First-principles data

Compound & Case & Functional & Remark & Result \\
\hline
P21/c HfO$_{2}$ with 6.25% of the cations replaced by Tm, charge-balanced by O vacancies at 1.56% site concentration & no applied stress, one SQS realization with cell contents Hf$_{30}$Tm$_{2}$O$_{63}$ & HSE06 on r2SCAN+rVV10 geometries & not checked against measurements & ΔE vs. Pca2_1 -61.0 meV per formula unit \\
OH-terminated α-cristobalite SiO$_{2}$(101) with 4.9 single Si-OH groups per nm² & band of the Si-O stretch of OH bonded to Si (mixed with the bend of OH bonded to Si; motion of the slab's own bonds; 6 modes per cell) at the reacting site before the step O-H* + SiMe3(OMe) → O-SiMe2(OMe)* + CH4, lateral cell size 1.6 nm² & GGA-PBEsol & not checked against measurements & out-of-plane IR intensity per cell 390 km/mol \\
hydroxyl-covered (0001) face of alpha-Al$_{2}$O$_{3}$ bearing 15.3 bridged OH groups per square nanometre & surface O atom (bonded to H and 2 Al, and to W of the adsorbate; 0.1 Å above the adsorbate-free surface's top heavy atom) beside the adsorbed product of the step O-H* + O-WCl4* → (O)2WCl3* + HCl (earlier: WCl5 binds at O-H and loses Cl as HCl), at a coverage of 0.73/nm² & HSE06 ΔSCF on r2SCAN+rVV10 geometries & its lab check passed, but had no case like this; the product may have lower forms & binding energy E$_{b}$ of the oxygen 1s level with respect to the vacuum level of the surface without adsorbates (calibrated to one measured line) 536.53 eV; oxygen 1s core-electron binding energy shift (ΔCEBE) from the same level in the substrate 2.38 eV \\
amorphous InZnO_x (In/Zn = 5/1) & O atom (bonded to 4 In; 2.99 Å from the defect) at an O vacancy holding one H (charge -1; as H on metal; the missing O was bonded to 4 In; nearest metals In at 1.9 Å, In at 2.0 Å, In at 2.3 Å, In at 2.9 Å and Zn at 3.7 Å) & r²SCAN & not checked against measurements; a learned potential made the glass; it may ionize in a larger cell; metals trap two of the electrons, and in HSE06 such forms are almost never as stable as charge +1; without the cell's charged background, about 0.2 eV higher per unit of positive charge; with the core hole its sign may differ & O 1s binding energy shift without final-state effects, relative to the O average in the defect-free film 0.20 eV; initial-state oxygen 1s core-electron binding energy minus that of the same atom without the defect -0.19 eV \\
rock salt AlN with Ca on 6.25% of the cation sites and compensating vacancies on 2.08% of the N sites & stress-free, one quasi-random Al45Ca3N47 cell & DFT-LDA & not checked against measurements & cell parameter a 4.074 Å \\
reaction ScI3* + SiH3* → ScI2* + SiH3I* on Sc/Si-terminated ScSi(010) (axes c < a < b) & - & rev-vdW-DF2 & this method missed its lab check; the barrier may be too low, as DFT didn't follow the whole path; the path's real top is probably higher; only an estimate, as no saddle converged; the top lies below the separated reactants or products & E$_{act}$ vs. separately adsorbed reactants 1.07 eV \\
hydroxylated anatase TiO$_{2}$(001) (4.7 terminal OH nm⁻²) & reaction O-H* + Si2Cl6 → O-Si(SiCl3)Cl2* + HCl (first ligand exchange; SiCl3 = trichlorosilyl), 1.28 nm² slab cell & r2SCAN+rVV10 & a more strongly bound state lies off this path & ZPE contribution to the adsorption energy of the precursor state before reaction 0.00 eV \\
amorphous Ga-Zn oxide (Ga:Zn = 1:1) & O atom (bonded to 2 Ga and 1 Zn; 3.10 Å from the defect) at interstitial H (charge +1; as a hydroxyl; nearest metals Zn at 2.5 Å, Ga at 2.5 Å, Zn at 2.5 Å, Zn at 2.6 Å and Ga at 2.8 Å) & r²SCAN & such values missed their lab check; a learned potential made the glass; includes a lasting rearrangement of the glass; the sign means little, as η is near 1 & ¹⁷O quadrupolar coupling constant C_Q -4.49 MHz; η$_{Q}$ 1 \\
clean monoclinic HfO$_{2}$(001) surface & surface Hf atom (bonded to 6 O; 0.9 Å below the adsorbate-free surface's top heavy atom) beside reacted iPrOH (split into C3H7O (on Hf) and H (on O)), at a coverage of 0.95/nm² & PBEsol ΔSCF on r2SCAN+rVV10 geometries & its lab check passed, but had no case like this; the surface is metastable, as it has a lower form; other products may be lower; less sure for a transition metal in a compound & hafnium 4f7/2 core-electron binding energy shift (ΔCEBE) from the same level in the substrate 0.10 eV \\
bare Mo(110) & band of the antisymmetric C-H stretch of CH3 bonded to three Mo (one mode per cell) at the reacting site after the step OMe* → O* + CH3* (earlier: OMe is adsorbed alone), 1.1 nm² cell & GGA-PBEsol & the product may have lower forms & mean bond length ⟨r⟩ of the stretching bonds 1.144 Å \\
gaseous trimethylborane (BMe3) & B atom (bonded to 3 C), isolated gas-phase molecule & all-electron r2SCAN ΔSCF on r2SCAN+rVV10 geometries & - & B 1s BE shift from B with 3 bonded Cl neighbors in BCl$_{3}$ vapor -4.06 eV \\
amorphous In-Ga-Zn oxide (In:Ga:Zn = 3:2:1) & O atom (bonded to 1 In and 2 Ga; 2.39 Å from the defect) at an O vacancy (charge +2; the missing O was bonded to 1 In and 2 Ga; nearest metals Ga at 1.7 Å, In at 2.3 Å, Ga at 2.9 Å, Ga at 3.0 Å and In at 3.5 Å) & HSE06 on r2SCAN geometries & such values missed their lab check; a learned potential made the glass & ¹⁷O quadrupolar coupling constant C_Q 5.19 MHz \\
amorphous InGaO_x (In/Ga = 1/2) & H atom (neighbours Ga at 1.59 Å (which has 3 O), Ga at 2.00 Å (4 O); nearest O at 2.52 and 2.55 Å) at an O vacancy holding one H (charge -1; as H on metal; the missing O was bonded to 3 Ga; nearest metals Ga at 1.6 Å, Ga at 2.1 Å, Ga at 2.9 Å, In at 3.1 Å and In at 3.4 Å) & LAK on r2SCAN geometries & such values missed their lab check, which had only other elements; a learned potential made the glass; metals trap two of the electrons, and in HSE06 such forms are almost never as stable as charge +1; includes a lasting rearrangement of the glass & C_Q (e²qQ/h) of ²H 0.088 MHz; η$_{Q}$ 0.11 \\
amorphous indium gallium zinc oxide with an atomic ratio of In:Ga:Zn = 2:1:2 & In atom (bonded to 5 O; to 6 O without the defect; 3.90 Å from the defect) at an O vacancy holding one H (charge -1; as H on metal; the missing O was bonded to 1 In, 1 Ga and 1 Zn; nearest metals Ga at 1.8 Å, Zn at 1.9 Å, Zn at 2.5 Å, In at 2.7 Å and Ga at 3.6 Å) & r²SCAN & not checked against measurements; a learned potential made the glass; it may ionize in a larger cell; metals trap two of the electrons, and in HSE06 such forms are almost never as stable as charge +1; without the cell's charged background, about 0.2 eV higher per unit of positive charge; with the core hole its sign may differ & In 1s binding energy shift without final-state effects, relative to the In average in the defect-free film 0.45 eV; initial-state indium 1s core-electron binding energy minus that of the same atom without the defect 0.15 eV \\
amorphous Ga-Zn oxide (Ga:Zn = 1:2) & O atom (neighbours Ga at 1.85 Å (which has 4 O), Zn at 2.02 Å (4 O), Zn at 2.07 Å (4 O), Zn at 2.15 Å (5 O)), defect-free, quenched sample 3, 1 eV broadening, energy scale calibrated to ZnO's measured peak & LAK with a full core hole on r2SCAN geometries & such values missed their lab check; a learned potential made the glass & X-ray absorption onset E$_{onset}$ at the O K edge (0.25 Mb criterion) 532.40 eV; center of gravity of the O K-edge absorption from 528 to 548 eV 538.50 eV; oxygen K-edge absorption peak energy (1st of 4 peaks) 534.4 eV; photon energy of O K-edge absorption peak 2 of 4 536.7 eV; oxygen K-edge NEXAFS peak position (3rd peak out of 4) 543.0 eV; O K-edge XANES peak energy (peak 4 of 4) 546.4 eV \\
hydroxylated hexagonal La$_{2}$O$_{3}$(0001) at a coverage of 10.0 OH per nm² & band of the symmetric La-O stretch of OH bonded to Hf and two La (mixed with the skeletal bend at Hf bonded to three Cl and three O; one mode per cell) at the reacting site before the step O-HfCl3* + H2O → O-HfCl2(OH)* + HCl (earlier: HfCl4 binds at O-H and loses Cl as HCl), lateral cell size 1.2 nm² & rev-vdW-DF2 & not checked against measurements; one of several forms of this termination; less sure, as it couples to atoms that were held & out-of-plane IR intensity per cell 5.0 km/mol \\
the fourth intermediate in the aqueous cleavage of the Si-N bond of SiF3-NHCH3 (a cluster model of SiCN) by H3PO4 & 3 further explicit waters, etchant at 1 mol/L, associative path; at this point: adduct & B3LYP-D4/C-PCM & - & Si-N bond distance (bond to the leaving group) 1.948 Å \\
amorphous InGaO_x (In/Ga = 2/1) & Ga atom (bonded to 5 O at 1.88 to 2.05 Å), defect-free, melt-quenched sample 7 & r2SCAN with semicore states & such values missed their lab check; a learned potential made the glass & nuclear quadrupole coupling constant C_Q of ⁷¹Ga -15.3 MHz \\
O vacancy near the amorphous HfO$_{2}$/amorphous SiO$_{2}$ interface & 0.6 Å into the amorphous HfO2 from interface 2, total charge +2, reaction: H in the O vacancy + H on a nearby anion → the vacancy + H2 & HSE06 + transition-state theory with a kT/h prefactor & one path at one site in one model; may include a change elsewhere in the stack; the reactants have a lower arrangement; not checked against measurements & log10(k$_{forward}$ [s⁻¹]), ZPE included, at 125 °C -2.8; log10(k$_{forward}$ [s⁻¹]), ZPE included, at 400 °C 3.9 \\
AlN(0001), with three F for every four top Al atoms & Zn atom (in C2H5Zn; bonded to C, and to 3 F of the surface) of reacted ZnEt2 (split into C2H5Zn (on F) and C2H5 (on Al)), coverage 1.00 per nm² & r2SCAN+rVV10 & the slab has an unscreened polarization field; other products may be lower & Zn-C bond distance 1.92 Å; closest Zn–F contact distance to the surface 2.04 Å; Zn-F bond length to surface (max) 2.13 Å; Δz above the uppermost heavy atom of the adsorbate-free surface 1.2 Å \\
B1 MgO & $\mathrm{N_{O}}$-$\mathrm{Al_{Mg}}$ complex, charge +1, spin 1/2, about C2v symmetry, nucleus: Mg with 5 O at 2.10 to 2.11 Å and 1 N at 2.24 Å, 2.24 Å from the atom with the most spin & HSE & the isotropic part lacks core polarization & ²⁵Mg HFC principal component A$_{ii}$ (smallest in magnitude) 1.88 MHz; principal value of A(²⁵Mg) with the second-largest magnitude 2.36 MHz; largest-magnitude principal value of the ²⁵Mg hyperfine tensor 2.42 MHz \\
bare TiSi$_{2}$ (001) substrate (C54 phase) & Ta atom (bonded to 4 N, and to 2 Si of the surface) of intact adsorbed Ta(NtBu)(NEt2)3, at a coverage of 0.64/nm² & PBEsol ΔSCF on r2SCAN+rVV10 geometries & not checked against measurements; the thin slab distorts; the surface is metastable, as it has a lower form; partly dissociated, with a bond stretched by over 18%; at best metastable, as a reacted form is lower; a bond of the surface opens; less sure for a transition metal in a compound & core-level Ta 4f7/2 binding-energy shift (relative to Ta bonded to 4 N in gaseous Ta(NtBu)(NEt2)3, after adding the adsorbate-free surface's work function) -0.98 eV \\
Y at the symmetric [1-210] tilt grain boundary with (10-11) boundary plane in hcp Ru & 0.66 nm² per solute atom & GGA-PBEsol & only its sign in r2SCAN was checked against measurements & change in ideal work of separation per segregant atom, Rice-Wang thermodynamic model, segregant remaining at its as-fractured site (negative if embrittling) -2.44 eV \\
CdTe (F-43m) with Br on 1.56% of the Te sites (2.3×10²⁰ cm⁻³) & periodic array of neutral dopants, at the undoped r2SCAN+rVV10 lattice, no spin-orbit coupling & LAK on r2SCAN geometries & not checked against measurements & Fermi level referenced to the CBM in the charged, jellium-compensated undoped cell with as many conduction electrons 0.747 eV \\